Formula  System  Functional  Remark  net Ru gain per ALD cycle at a substrate temperature of 200 °C [atoms/nm²]
thermal ALD of Ru on Ru(0001) from Ru(Me-amd)2(CO)2, then HI, then H2  doses: 10 Pa for 2 s then 100 Pa for 10 s then 100 Pa for 10 s, with 5 s purges, Me-amd: N,N'-dimethylacetamidinate  a mean-field microkinetic model on r2SCAN+rVV10//rev-vdW-DF2 (worse than guessing on published processes)  this model missed its lab check; the model has no sink for the precursor's carbon, so any that stays limits growth; no growth of Ru, with solid C favoured; that may be false, as this functional puts deposition too far uphill; not yet steady  0.12